LaAuGa2 (space group No. 166), under biaxial strain of +3% in the (0001) plane, other dimensions fixed
functional: r²SCAN+SOC
near-Fermi-level density of states (DOS, window half-width ≈ 0.2 eV): 0.415 states/eV per atom
⟨v_F⟩: 5.970 10⁵ m/s
strain energy: 26.07 meV atom⁻¹
mean in-plane normal stress in the tension-positive convention: 5.872 GPa

Ra2YMoO6 (space group No. 225), biaxial ε_∥ = -1.5%, (001) plane
functional: DFT (r2SCAN)
near-Fermi-level density of states (DOS, window half-width ≈ 0.2 eV): 0.379 states/eV per atom
strain energy: 7.019 meV atom⁻¹
mean in-plane normal stress in the tension-positive convention: -5.106 GPa

Ti4GaN2S (space group No. 187)
functional: AM05
near-Fermi-level density of states (DOS, window half-width ≈ 0.2 eV): 0.491 states/eV per atom

YCo3B2 (space group No. 191)
functional: DFT (r2SCAN)
near-Fermi-level density of states (DOS, window half-width ≈ 0.2 eV): 0.552 states/eV per atom
direction-averaged ω_p: 4.316 eV
Drude plasma frequency for light polarized in the basal plane: 2.401 eV
intraband plasma frequency ω_p (E ∥ c): 6.660 eV
mean ρ_0 × λ over crystal directions: 10.50 10⁻¹⁶ Ω m²
(ρλ)_ab: 29.00 10⁻¹⁶ Ω m²

SrIn4 (space group No. 139), constrained to the KIn4 lattice
functional: optB88-vdW
near-Fermi-level density of states (DOS, window half-width ≈ 0.2 eV): 0.331 states/eV per atom

Cd2AgZn (space group No. 99)
functional: hybrid DFT (HSE06)
near-Fermi-level density of states (DOS, window half-width ≈ 0.2 eV): 0.225 states/eV per atom
⟨v_F⟩: 13.56 10⁵ m/s

Rh3PtGa2 (space group No. 10), biaxial ε_∥ = +2%, (001) plane
functional: DFT-PBEsol
near-Fermi-level density of states (DOS, window half-width ≈ 0.2 eV): 0.717 states/eV per atom
strain energy: 12.46 meV atom⁻¹
mean in-plane normal stress in the tension-positive convention: 6.844 GPa

CoNiSn4 (space group P4/mmm)
functional: hybrid DFT (HSE06)
near-Fermi-level density of states (DOS, window half-width ≈ 0.2 eV): 0.267 states/eV per atom

Ti3Zn2Si (space group No. 123)
functional: PBEsol+SOC
near-Fermi-level density of states (DOS, window half-width ≈ 0.2 eV): 0.929 states/eV per atom

rock-salt zinc(II) selenide, under biaxial strain of +3% in the (001) plane, other dimensions fixed
functional: mBEEF
near-Fermi-level density of states (DOS, window half-width ≈ 0.2 eV): 0.312 states/eV per atom
⟨v_F⟩: 3.693 10⁵ m/s
strain energy: 25.19 meV atom⁻¹
mean in-plane normal stress in the tension-positive convention: 5.398 GPa

fluorite-type cobalt disilicide, biaxial ε_∥ = +2%, (111) plane
functional: hybrid DFT (HSE06)
near-Fermi-level density of states (DOS, window half-width ≈ 0.2 eV): 0.274 states/eV per atom
⟨v_F⟩: 9.321 10⁵ m/s

BaLaNi2P2 (space group P-3m1)
functional: hybrid DFT (HSE06)
near-Fermi-level density of states (DOS, window half-width ≈ 0.2 eV): 0.247 states/eV per atom

Ni2AuGa (space group No. 123), biaxial ε_∥ = -2.4%, (001) plane
functional: r²SCAN-L
near-Fermi-level density of states (DOS, window half-width ≈ 0.2 eV): 0.439 states/eV per atom
⟨v_F⟩: 2.070 10⁵ m/s
strain energy: 8.961 meV atom⁻¹
mean in-plane normal stress in the tension-positive convention: -4.821 GPa

NbTa2Mo3 (space group No. 35)
functional: LDA (VWN)
near-Fermi-level density of states (DOS, window half-width ≈ 0.2 eV): 0.725 states/eV per atom

CaTi2Cu3 (space group No. 123)
functional: DFT (r2SCAN)
near-Fermi-level density of states (DOS, window half-width ≈ 0.2 eV): 0.720 states/eV per atom
spin polarization near E_F: 10.83 %
highest spin magnetic moment among all atomic sites: 0.656 Bohr magnetons

TiZn5Sb (space group No. 123)
functional: LAK
near-Fermi-level density of states (DOS, window half-width ≈ 0.2 eV): 0.526 states/eV per atom

WVS3Te (space group No. 156)
functional: DFT-PBEsol
near-Fermi-level density of states (DOS, window half-width ≈ 0.2 eV): 0.390 states/eV per atom
spin polarization near E_F: -52.50 %
highest spin magnetic moment among all atomic sites: 0.810 Bohr magnetons

Nb2SnS2Se4 (space group P3m1)
functional: HSE06+D3(BJ)
near-Fermi-level density of states (DOS, window half-width ≈ 0.2 eV): 0.392 states/eV per atom

Pt2Cu3 (space group No. 166)
functional: HISS
near-Fermi-level density of states (DOS, window half-width ≈ 0.2 eV): 0.256 states/eV per atom

SrLaAu2P2 (space group P-3m1), -3.6% uniaxial strain along [11-20], other dimensions held
functional: optB88-vdW
near-Fermi-level density of states (DOS, window half-width ≈ 0.2 eV): 0.363 states/eV per atom

C40 tantalum digermanide, [0001], [1-100] shear strain component = +0.75%
functional: DFT-PBEsol
near-Fermi-level density of states (DOS, window half-width ≈ 0.2 eV): 0.371 states/eV per atom
strain energy: 0.298 meV atom⁻¹
shear stress: 0.804 GPa

Nb2TaMo (space group No. 35)
functional: HISS
near-Fermi-level density of states (DOS, window half-width ≈ 0.2 eV): 0.820 states/eV per atom
⟨v_F⟩: 5.508 10⁵ m/s

NiCu3 (space group No. 65)
functional: DFT (r2SCAN)
near-Fermi-level density of states (DOS, window half-width ≈ 0.2 eV): 0.516 states/eV per atom
⟨v_F⟩: 4.810 10⁵ m/s
direction-averaged ω_p: 6.104 eV
mean ρ_0 × λ over crystal directions: 8.006 10⁻¹⁶ Ω m²

Zr2Tl (space group No. 139)
functional: HISS
near-Fermi-level density of states (DOS, window half-width ≈ 0.2 eV): 0.440 states/eV per atom
⟨v_F⟩: 5.209 10⁵ m/s
elastic constant C11: 121.3 GPa
elastic constant C12: 134.6 GPa
elastic constant C13: 93.18 GPa
elastic constant C33: 132.2 GPa

Ti3Ru5 (space group No. 187)
functional: r²SCAN-L
near-Fermi-level density of states (DOS, window half-width ≈ 0.2 eV): 1.315 states/eV per atom

WTi2C3 (space group No. 8), constrained to the WMo2C3 lattice
functional: optB88-vdW
near-Fermi-level density of states (DOS, window half-width ≈ 0.2 eV): 0.626 states/eV per atom

Ni2AgSn (space group No. 63)
functional: rSCAN
near-Fermi-level density of states (DOS, window half-width ≈ 0.2 eV): 0.521 states/eV per atom

NbB4 (space group No. 194)
functional: LDA (VWN)
near-Fermi-level density of states (DOS, window half-width ≈ 0.2 eV): 0.308 states/eV per atom

V3S2Se4 (space group No. 164)
functional: DFT (r2SCAN)
near-Fermi-level density of states (DOS, window half-width ≈ 0.2 eV): 0.487 states/eV per atom
spin polarization near E_F: 82.23 %
highest spin magnetic moment among all atomic sites: 1.248 Bohr magnetons

V5Cr (space group No. 123)
functional: PBEsol+SOC
near-Fermi-level density of states (DOS, window half-width ≈ 0.2 eV): 1.532 states/eV per atom

Ru2GeSn (space group No. 123)
functional: DFT-PBEsol
near-Fermi-level density of states (DOS, window half-width ≈ 0.2 eV): 0.220 states/eV per atom
⟨v_F⟩: 5.968 10⁵ m/s
direction-averaged ω_p: 5.072 eV
Drude plasma frequency for light polarized in the basal plane: 5.231 eV
intraband plasma frequency ω_p (E ∥ c): 4.737 eV
mean ρ_0 × λ over crystal directions: 16.05 10⁻¹⁶ Ω m²

NbCu (space group No. 123), constrained to the NbPt lattice
functional: hybrid DFT (HSE06)
near-Fermi-level density of states (DOS, window half-width ≈ 0.2 eV): 0.816 states/eV per atom
⟨v_F⟩: 5.273 10⁵ m/s